crystal	system	functional	remark	Cu 2p3/2 core-electron binding energy (CEBE) from EF on a scale anchored to one measured line [eV]	Cu 2p3/2 binding energy shift relative to the substrate peak [eV]	initial-state term of ΔEB(Cu 2p3/2) relative to the substrate line [eV]	final-state contribution to the Cu 2p3/2 core-level shift relative to the substrate peak [eV]
clean Cu(111)	surface Cu atom (bonded to 9 Cu, and to 2 Ge of the adsorbate; 0.2 Å above the adsorbate-free surface's top heavy atom) beside intact adsorbed Ge2H6, coverage 1.14 per nm²	r2SCAN ΔSCF on r2SCAN+rVV10 geometries	its lab check passed, but had no case like this; partly dissociated, with a bond stretched by over 18%; at best metastable, as a reacted form is lower	933.17	0.37	0.56	-0.19